| Compound | Symmetry | Case | Method | Remark | Result |
|---|---|---|---|---|---|
| loss of the CH3CH(CH2)CH3 ligand from Al(CH3CH(CH2)CH3)(CH2CHCH2)* to form Al(CH2CHCH2)* and CH3CH(CH2)CH3* on the Al-terminated (100) surface of NiAl | - | - | RPBE//rev-vdW-DF2 | - | forward barrier E_a,fwd, referenced to the adsorbed reactant 1.39 eV |
| TaSi2 | P6222 | dissolved Ir, rich limits set by the pure elements or spontaneous vacancies, ignoring other compounds | PBEsol on r²SCAN geometries | not checked against measurements | Q_int (equilibrium, Ta-rich, from the most stable site) 4.45 eV; Q_int (equilibrium, Si-rich, from the most stable site) 5.15 eV |
| α-quartz SiO2(10-10) with 7.6 vicinal silanols per nm² | - | ordered monolayer of the aminosilane C22H49NSi (O-H* + R-SiMe2(NMe2) → O-SiMe2R* + HNMe2, R = octadecyl), 2.55 × 10¹⁴ molecules/cm², 2 per cell | rev-vdW-DF2 | - | number of tail bonds in the gauche conformation 1 per cell; mean count of surface attachment bonds 1 per molecule; average Si(molecule)–O(surface) bond distance 1.71 Å |
| In-Ga-Zn oxide (amorphous, 2:1:2 metal atomic ratio) | - | O atom (bonded to 2 In, 1 Ga and 1 Zn; 3.39 Å from the defect) at an O vacancy holding one H (charge -1; as H on metal; the missing O was bonded to 3 In and 1 Ga; nearest metals Ga at 1.8 Å, In at 2.2 Å, In at 2.4 Å, In at 2.5 Å and Ga at 3.4 Å) | DFT-r2SCAN | such values missed their lab check; a learned potential made the glass; it may ionize in a larger cell; metals trap two of the electrons, and in HSE06 such forms are almost never as stable as charge +1; the sign means little, as η is near 1 | C_Q(¹⁷O) 1.33 MHz; quadrupole asymmetry parameter η 0.98 |